compound & symmetry & theory & result \\
\hline
PaHTeI & #160 & r²SCAN+rVV10 & formation energy from the elements -0.96 eV/atom \\
Hf2Pd2Ag & P4/mbm & DFT (r2SCAN) & modulus of rigidity (G) 47.6 GPa; Young modulus 129 GPa; Poisson's ratio 0.35; density 12.2 g/cc; incompressibility K 145 GPa; AU 0.16 \\
Lu3Rh9Sn3Si2 & P-62m & DFT (r2SCAN) & density of electronic states at εF 0.19 per eV per atom \\
C11H11NO3 & #2 & r²SCAN+rVV10 & elastic constant C44 7.3 GPa; elastic constant C55 5.9 GPa; elastic constant C66 11.6 GPa; elastic constant C14 -0.3 GPa; elastic constant C15 0.9 GPa; elastic constant C16 9.1 GPa \\
TlCrO3 & #62 & hybrid DFT (HSE06) & calculated Eg 1.40 eV \\
Y2W2O7 & #12 & r²SCAN+U & elastic constant C46 -3.0 GPa \\
Tl3IF2 & #11 & r²SCAN shifted to the HSE06 gap+SOC & direct-transition absorption onset at α = 1 × 10⁴ cm⁻¹ 3.12 eV; calculated absorption onset relative to the band gap 0.33 eV; direct-transition absorption onset at α = 10 × 10⁴ cm⁻¹ 3.38 eV; absorption coefficient at 589 nm from direct transitions 0.00 per μm; ideal solar cell efficiency η (thickness L = 0.5 μm, direct absorption) 3.2 % \\
NaErS2 & #166 & DFT (r2SCAN) & average electron effective mass 0.54 m0 \\
Ni4AlSi2 & #11 & DFT (r2SCAN) & Ni 3d partial density of states at the Fermi level per eV per Ni atom 0.43; Al 3p partial density of states at the Fermi level per eV per Al atom 0.16; Si 3p partial density of states at the Fermi level per eV per Si atom 0.29 \\
TlSr2AcS4 & #10 & r²SCAN+rVV10 & splitting of the top two valence bands 1.09 eV \\
Ra4PbO5 & #79 & DFT (r2SCAN) & average volume per atom 22.4 Å3/atom \\
Cu6TaVTe8 & #115 & r²SCAN+rVV10 & shortest Cu–Te distance 2.55 angstrom; shortest V–Te distance 2.56 angstrom; shortest Ta–Te distance 2.66 angstrom \\
LiLaSn2 & #63 & DFT (r2SCAN) & La 5d partial density of states at the Fermi level per eV per La atom 0.41; La 4f partial density of states at the Fermi level per eV per La atom 0.098; Sn 5s partial density of states at the Fermi level per eV per Sn atom 0.032; Sn 5p partial density of states at the Fermi level per eV per Sn atom 0.20 \\
Ba3ScSb2O9 & #164 & DFT (r2SCAN) & Fermi-level density of states g(EF) in the presence of SOC 0.11 per eV per atom \\
Ce2Ir2Pb & #127 & DFT (r2SCAN) & formation energy from the elements -0.76 eV/atom \\
Pt3Ag7 & #12 & DFT (r2SCAN) & interband ε2 averaged over 800–2500 nm 26 \\
Pb8MnFe2F24 & #14 & hybrid DFT (HSE06) & size of the largest magnetic moment inside any manganese atomic sphere 4.21 Bohr magnetons; size of the largest magnetic moment inside any iron atomic sphere 4.10 Bohr magnetons \\
Tl2HgPaI6 & #146 & r²SCAN+rVV10 & average atomic basin volume of thallium from Bader analysis 32.9 Å^3; average atomic basin volume of mercury from Bader analysis 46.6 Å^3; average atomic basin volume of protactinium from Bader analysis 22.4 Å^3; average atomic basin volume of iodine from Bader analysis 52.2 Å^3 \\
Ba2Cr4GeSe10 & P-1 & r²SCAN+rVV10 & m*h (16° off [1−10]) 0.46 m0; effective hole mass along a direction 20° from the a axis 1.2 m0; hole effective mass mh* normal to the (001) plane 24 m0 \\
La3Ga4 & Immm & DFT (r2SCAN) & shortest Ga–Ga distance 2.48 angstrom; shortest La–Ga distance 3.20 angstrom \\
AgZnF3 & #127 & DFT (r2SCAN) & electron eff. mass (ab plane) 0.46 m0; electron effective mass along the c axis 0.41 m0 \\
TiFe6Ge6 & #191 & DFT (r2SCAN) & reflectivity at 450 nm 48 %; reflectivity at 550 nm 54 %; reflectivity at 633 nm 55 %; reflectivity at 650 nm 55 % \\
Rb2K3AuP2 & #194 & r²SCAN+SOC & r2SCAN gap with SOC 0.68 eV \\
Cs3Cr2SnCl9 & C2 & hybrid DFT (HSE06) & calculated Eg 2.12 eV \\